DFT results

Ba2AuCu3As4 (C222)
functional: DFT (PBEsol)
electronic density of states near the Fermi level (within about 0.4 eV): 0.356 states/eV per atom

La4SnPTe2 (P2/m)
functional: HISS
electronic density of states near the Fermi level (within about 0.4 eV): 0.275 states/eV per atom